First-principles data

According to BEEF-vdW, WMn2InB4 (space group Pmmm) (remark: doubtful) has a volume of 10 Å³/atom.